First-principles data

[HSE] AuNiSn in P4/nmm: average DOS within approximately ±0.2 eV of the Fermi level = 0.395 states/eV per atom
[HLE17] Co3In2Ge2 in Immm: average DOS within approximately ±0.2 eV of the Fermi level = 0.607 states/eV per atom
[mBEEF] L12 Mn3Pt, -1.2% uniaxial strain along [110]: average DOS within approximately ±0.2 eV of the Fermi level = 0.773 states/eV per atom, Fermi-surface average of v_F = 3.021 10⁵ m/s, near-E_F spin polarization = -70.37 %, maximum local spin moment = 4.025 Bohr magnetons, elastic strain energy = 1.002 meV per atom, uniaxial stress σ (positive in tension) = -2.042 GPa [observed: unstrained Mn3Pt (Cu3Au type, Pm-3m): ordered moment 3 μB (for Mn, 77 K, atomically ordered)]
[N12-SX] Pt2RhTa in P4/mmm: average DOS within approximately ±0.2 eV of the Fermi level = 0.171 states/eV per atom, Fermi-surface average of v_F = 4.975 10⁵ m/s
[GGA-PBEsol] CSi3 in Imm2, -1.5% biaxial strain in the (001) plane: average DOS within approximately ±0.2 eV of the Fermi level = 0.220 states/eV per atom, elastic strain energy = 4.120 meV per atom, avg. in-plane stress (+ = tension) = -2.861 GPa
[HSE] CuNiZnZr in F-43m, on the lattice of TiNiCuZn (remark: doubtful: the cells may be in different spin or electronic states, so their differences needn't come from the stated change): average DOS within approximately ±0.2 eV of the Fermi level = 0.570 states/eV per atom
[r2SCAN+rVV10] Ru2W3CN4 in P3m1, on the lattice of Ti2W3CN4: average DOS within approximately ±0.2 eV of the Fermi level = 0.476 states/eV per atom
[vdW-DF3-opt2] Hg5Ir2 in C2/m: average DOS within approximately ±0.2 eV of the Fermi level = 0.629 states/eV per atom
[r²SCAN] C3Nb4 in I4/mmm: average DOS within approximately ±0.2 eV of the Fermi level = 0.388 states/eV per atom
[HISS] CNb2Sb in P6_3/mmc, on the lattice of Hf2CSb: average DOS within approximately ±0.2 eV of the Fermi level = 0.508 states/eV per atom
[HSEsol] PPt5Si in P4/mmm: average DOS within approximately ±0.2 eV of the Fermi level = 0.313 states/eV per atom
[GGA-PBEsol] TiNiGa in P-62m, +1% biaxial strain in the (10-10) plane, other dimensions held: average DOS within approximately ±0.2 eV of the Fermi level = 0.667 states/eV per atom, elastic strain energy = 3.092 meV per atom, avg. in-plane stress (+ = tension) = 3.502 GPa
[r2SCAN+SOC] GaRh3 in P6_3/mmc: average DOS within approximately ±0.2 eV of the Fermi level = 0.698 states/eV per atom
[r2SCAN+rVV10] Zn2ZrTi in P4mm: average DOS within approximately ±0.2 eV of the Fermi level = 0.761 states/eV per atom, Fermi-surface average of v_F = 3.057 10⁵ m/s
[SOGGA] AgRb3Te in P6_3/m (remark: doubtful): average DOS within approximately ±0.2 eV of the Fermi level = 0.431 states/eV per atom
[GGA-PBEsol] Ga2Nb3 in P4/mbm: average DOS within approximately ±0.2 eV of the Fermi level = 0.421 states/eV per atom